{"formula": "reaction Ru(PhEt)(chd)(g) + 1/2 O2(g) → Ru(s) + PhEt(g) + C6H6(g) + H2O(g)", "case": "PhEt: ethylbenzene, chd: 1,3-cyclohexadiene", "xc": "optB88-vdW//rev-vdW-DF2", "remark": "this method missed its lab check, putting depositions too far uphill", "electronic reaction energy [eV]": -3.49, "reaction free energy with each gas at 1 bar (200 °C) [eV]": -4.74, "reaction free energy with each gas at 1 bar (300 °C) [eV]": -4.99, "reaction free energy with each gas at 1 bar (400 °C) [eV]": -5.23}
{"formula": "the reaction PtF6(g) + 3 HCOOH(g) → Pt(s) + 3 CO2(g) + 6 HF(g)", "xc": "RPBE//rev-vdW-DF2", "remark": "this method missed its lab check, putting depositions too far uphill", "electronic reaction energy [eV]": -8.93, "reaction free energy with each gas at 1 bar (200 °C) [eV]": -12.19, "reaction free energy with each gas at 1 bar (300 °C) [eV]": -12.83, "reaction free energy with each gas at 1 bar (400 °C) [eV]": -13.48}
{"formula": "reaction Mo(N(CH3)2)4(g) + 16 H2O(g) → Mo(s) + 8 CO2(g) + 28 H2(g) + 2 N2(g)", "xc": "rev-vdW-DF2", "remark": "this method missed its lab check, putting depositions too far uphill", "electronic reaction energy [eV]": 10.03, "reaction free energy with each gas at 1 bar (200 °C) [eV]": -6.60, "reaction free energy with each gas at 1 bar (300 °C) [eV]": -8.98, "reaction free energy with each gas at 1 bar (400 °C) [eV]": -11.43}
{"formula": "the reaction WH2Cp2(g) + 13 O2(g) → W(s) + 10 CO2(g) + 6 H2O(g)", "xc": "rev-vdW-DF2", "remark": "this method missed its lab check, putting depositions too far uphill", "electronic reaction energy [eV]": -55.40, "reaction free energy with each gas at 1 bar (200 °C) [eV]": -56.04, "reaction free energy with each gas at 1 bar (300 °C) [eV]": -56.28, "reaction free energy with each gas at 1 bar (400 °C) [eV]": -56.53}
{"formula": "reaction Ni(iPr-dad)2(g) + 25/2 O2(g) → Ni(s) + 12 CO2(g) + 4 HCN(g) + 13 H2(g) + H2O(g)", "case": "iPr-dad: 1,4-diisopropyl-1,4-diazabutadiene", "xc": "rev-vdW-DF2", "remark": "this method missed its lab check, putting depositions too far uphill", "electronic reaction energy [eV]": -39.74, "reaction free energy with each gas at 1 bar (200 °C) [eV]": -52.68, "reaction free energy with each gas at 1 bar (300 °C) [eV]": -54.84, "reaction free energy with each gas at 1 bar (400 °C) [eV]": -57.04}
{"formula": "reaction Sc(acac)3(g) + 11/2 Si2Cl6(g) + 1/2 H2(g) → ScSi(s) + 10 SiCl2(g) + 9/2 C2H2(g) + 6 CO(g) + 13 HCl(g)", "case": "acac: acetylacetonate", "xc": "r2SCAN+rVV10//rev-vdW-DF2", "remark": "this method missed its lab check, putting depositions too far uphill", "electronic reaction energy [eV]": 54.60, "reaction free energy with each gas at 1 bar (200 °C) [eV]": 31.99, "reaction free energy with each gas at 1 bar (300 °C) [eV]": 27.86, "reaction free energy with each gas at 1 bar (400 °C) [eV]": 23.75}
{"formula": "the reaction Ti(N(CH3)2)3Cp(g) + 1/2 Si2H6(g) → TiSi(s) + 3 CH3NCH2(g) + 5/2 C2H4(g) + 1/2 H2(g)", "xc": "optB88-vdW//rev-vdW-DF2", "remark": "this method missed its lab check, putting depositions too far uphill", "electronic reaction energy [eV]": 4.23, "reaction free energy with each gas at 1 bar (200 °C) [eV]": 0.64, "reaction free energy with each gas at 1 bar (300 °C) [eV]": -0.05, "reaction free energy with each gas at 1 bar (400 °C) [eV]": -0.74}
{"formula": "reaction Co(iPr-amd)2(g) + 4 SiH2I2(g) → CoSi2(s) + 2 SiI4(g) + 4 CH3CCH(g) + 2 CH3CN(g) + 10 H2(g) + N2(g)", "case": "iPr-amd: N,N'-diisopropylacetamidinate", "xc": "optB88-vdW//rev-vdW-DF2", "remark": "this method missed its lab check, putting depositions too far uphill", "electronic reaction energy [eV]": 10.85, "reaction free energy with each gas at 1 bar (200 °C) [eV]": -0.46, "reaction free energy with each gas at 1 bar (300 °C) [eV]": -2.39, "reaction free energy with each gas at 1 bar (400 °C) [eV]": -4.34}
{"formula": "reaction MoO2Br2(g) + 9/2 N2H4(g) → MoN(s) + Br2(g) + 7 H2(g) + 4 N2(g) + 2 H2O(g)", "xc": "RPBE//rev-vdW-DF2", "remark": "this method missed its lab check, putting depositions too far uphill", "electronic reaction energy [eV]": -0.43, "reaction free energy with each gas at 1 bar (200 °C) [eV]": -7.24, "reaction free energy with each gas at 1 bar (300 °C) [eV]": -8.28, "reaction free energy with each gas at 1 bar (400 °C) [eV]": -9.34}
{"formula": "reaction Ti(N(CH3)2)2Cl2(g) + 4 SiH3N(CH3)2(g) → TiSi2(s) + 6 CH3NCH2(g) + 2 SiH3Cl(g) + 6 H2(g)", "xc": "optB88-vdW//rev-vdW-DF2", "remark": "this method missed its lab check, putting depositions too far uphill", "electronic reaction energy [eV]": 8.98, "reaction free energy with each gas at 1 bar (200 °C) [eV]": 2.25, "reaction free energy with each gas at 1 bar (300 °C) [eV]": 1.10, "reaction free energy with each gas at 1 bar (400 °C) [eV]": -0.07}
{"formula": "reaction 2 MoOCl4(g) + 4 H2(g) + 4/3 NH3(g) → Mo2N(s) + 1/6 N2(g) + 8 HCl(g) + 2 H2O(g)", "xc": "RPBE//rev-vdW-DF2", "remark": "this method missed its lab check, putting depositions too far uphill", "electronic reaction energy [eV]": 2.00, "reaction free energy with each gas at 1 bar (200 °C) [eV]": -0.07, "reaction free energy with each gas at 1 bar (300 °C) [eV]": -0.49, "reaction free energy with each gas at 1 bar (400 °C) [eV]": -0.90}
{"formula": "reaction of 4 Ti(CH₃)Cl₃ with one Al(CH₃)₃, both gaseous, to give solid TiAl plus 3 TiCl₄ and 7 CH₃ in the gas phase", "xc": "RPBE//rev-vdW-DF2", "remark": "this method missed its lab check, putting depositions too far uphill", "electronic reaction energy [eV]": 10.98, "reaction free energy with each gas at 1 bar (200 °C) [eV]": 7.46, "reaction free energy with each gas at 1 bar (300 °C) [eV]": 6.84, "reaction free energy with each gas at 1 bar (400 °C) [eV]": 6.24}
{"formula": "reaction Cu(hfac)(cod)(g) + 1/2 chd(g) → Cu(s) + Hhfac(g) + cod(g) + 1/2 C6H6(g)", "case": "Hhfac: hexafluoroacetylacetone (enol), chd: 1,3-cyclohexadiene, cod: 1,5-cyclooctadiene, hfac: hexafluoroacetylacetonate", "xc": "rev-vdW-DF2", "remark": "this method missed its lab check, putting depositions too far uphill", "electronic reaction energy [eV]": -0.11, "reaction free energy with each gas at 1 bar (200 °C) [eV]": -0.95, "reaction free energy with each gas at 1 bar (300 °C) [eV]": -1.12, "reaction free energy with each gas at 1 bar (400 °C) [eV]": -1.28}
{"formula": "reaction 5 Mo((CH3)3CN)2(N(CH3)2)2(g) + 3 SiH4(g) → Mo5Si3(s) + 10 CH3C(CH2)CH3(g) + 20 HCN(g) + 31 H2(g)", "xc": "RPBE//rev-vdW-DF2", "remark": "this method missed its lab check, putting depositions too far uphill", "electronic reaction energy [eV]": 32.76, "reaction free energy with each gas at 1 bar (200 °C) [eV]": -10.38, "reaction free energy with each gas at 1 bar (300 °C) [eV]": -17.81, "reaction free energy with each gas at 1 bar (400 °C) [eV]": -25.29}
{"formula": "reaction 3 W(s) + AlH3(N(CH3)3)(g) → AlN(s) + 3 WC(s) + 6 H2(g)", "xc": "RPBE//rev-vdW-DF2", "remark": "this method missed its lab check, putting depositions too far uphill", "electronic reaction energy [eV]": -1.87, "reaction free energy with each gas at 1 bar (200 °C) [eV]": -5.41, "reaction free energy with each gas at 1 bar (300 °C) [eV]": -5.94, "reaction free energy with each gas at 1 bar (400 °C) [eV]": -6.47}
{"formula": "reaction 2 Ni(PF3)4(g) + 27 Al(CH3)3(g) + 57/2 H2(g) → Ni2Al3(s) + 24 Al(CH3)2F(g) + 33 CH4(g) + 8 PH3(g)", "xc": "optB88-vdW//rev-vdW-DF2", "remark": "this method missed its lab check, putting depositions too far uphill", "electronic reaction energy [eV]": -44.37, "reaction free energy with each gas at 1 bar (200 °C) [eV]": -46.24, "reaction free energy with each gas at 1 bar (300 °C) [eV]": -47.23, "reaction free energy with each gas at 1 bar (400 °C) [eV]": -48.08}
{"formula": "reaction Ru(chd)(CO)3(g) + AlH(CH3)2(g) → RuAl(s) + 1/2 chd(g) + 1/2 C6H6(g) + 3 CO(g) + 2 CH4(g)", "case": "chd: 1,3-cyclohexadiene", "xc": "optB88-vdW//rev-vdW-DF2", "remark": "this method missed its lab check, putting depositions too far uphill", "electronic reaction energy [eV]": -0.32, "reaction free energy with each gas at 1 bar (200 °C) [eV]": -2.78, "reaction free energy with each gas at 1 bar (300 °C) [eV]": -3.27, "reaction free energy with each gas at 1 bar (400 °C) [eV]": -3.75}
{"formula": "the reaction CoCp2(g) + SiCl4(g) + 3 H2(g) → CoSi(s) + 2 CpH(g) + 4 HCl(g)", "xc": "RPBE//rev-vdW-DF2", "remark": "this method missed its lab check, putting depositions too far uphill", "electronic reaction energy [eV]": 1.09, "reaction free energy with each gas at 1 bar (200 °C) [eV]": 0.34, "reaction free energy with each gas at 1 bar (300 °C) [eV]": 0.15, "reaction free energy with each gas at 1 bar (400 °C) [eV]": -0.03}
{"formula": "net reaction Mo(C₆H₆)₂(g) + 2SiH₄(g) = MoSi₂(s) + C₆H₆(g) + 3C₂H₂(g) + 4H₂(g)", "xc": "r2SCAN+rVV10//rev-vdW-DF2", "remark": "this method missed its lab check, putting depositions too far uphill", "electronic reaction energy [eV]": 4.16, "reaction free energy with each gas at 1 bar (200 °C) [eV]": 0.39, "reaction free energy with each gas at 1 bar (300 °C) [eV]": -0.32, "reaction free energy with each gas at 1 bar (400 °C) [eV]": -1.04}
{"formula": "reaction ZrCp2Cl2(g) + Si3H8(g) → ZrSi2(s) + 2 CpH(g) + SiCl2(g) + 3 H2(g)", "xc": "optB88-vdW//rev-vdW-DF2", "remark": "this method missed its lab check, putting depositions too far uphill", "electronic reaction energy [eV]": 3.07, "reaction free energy with each gas at 1 bar (200 °C) [eV]": 0.57, "reaction free energy with each gas at 1 bar (300 °C) [eV]": 0.09, "reaction free energy with each gas at 1 bar (400 °C) [eV]": -0.39}
{"formula": "the reaction Ni(CH2CHCH2)2(g) + 2 SiH3CH3(g) → NiSi2(s) + 3 C2H4(g) + C2H2(g) + 4 H2(g)", "xc": "optB88-vdW//rev-vdW-DF2", "remark": "this method missed its lab check, putting depositions too far uphill", "electronic reaction energy [eV]": 2.51, "reaction free energy with each gas at 1 bar (200 °C) [eV]": -0.93, "reaction free energy with each gas at 1 bar (300 °C) [eV]": -1.55, "reaction free energy with each gas at 1 bar (400 °C) [eV]": -2.18}
{"formula": "reaction CoCp(CO)2(g) + 2 Al(C2H5)3(g) → CoAl(s) + AlCp(g) + 4 C2H4(g) + 2 C2H6(g) + 2 CO(g) + H2(g)", "xc": "RPBE//rev-vdW-DF2", "remark": "this method missed its lab check, putting depositions too far uphill", "electronic reaction energy [eV]": 2.52, "reaction free energy with each gas at 1 bar (200 °C) [eV]": -2.29, "reaction free energy with each gas at 1 bar (300 °C) [eV]": -3.18, "reaction free energy with each gas at 1 bar (400 °C) [eV]": -4.05}
{"formula": "reaction 22 TiSi(s) + Ti(CH3)2Cp2(g) → 11 TiSi2(s) + 12 TiC(s) + 8 H2(g)", "xc": "optB88-vdW//rev-vdW-DF2", "remark": "this method missed its lab check, putting depositions too far uphill", "electronic reaction energy [eV]": -5.86, "reaction free energy with each gas at 1 bar (200 °C) [eV]": -11.59, "reaction free energy with each gas at 1 bar (300 °C) [eV]": -12.38, "reaction free energy with each gas at 1 bar (400 °C) [eV]": -13.19}
{"formula": "reaction Rh(CH2CHCHCH2)Cp(g) + 47/6 O3(g) → Rh(s) + 9 CO2(g) + 11/2 H2O(g)", "xc": "optB88-vdW//rev-vdW-DF2", "remark": "this method missed its lab check, putting depositions too far uphill", "electronic reaction energy [eV]": -60.78, "reaction free energy with each gas at 1 bar (200 °C) [eV]": -64.10, "reaction free energy with each gas at 1 bar (300 °C) [eV]": -64.87, "reaction free energy with each gas at 1 bar (400 °C) [eV]": -65.63}